DFT results

Formula, Space group, Case, Functional, Adsorption energy of F by r2SCAN [eV]
(001)-oriented HfTi3Ge4Sb4 surface, No. 51, slab: large, r2SCAN, -0.40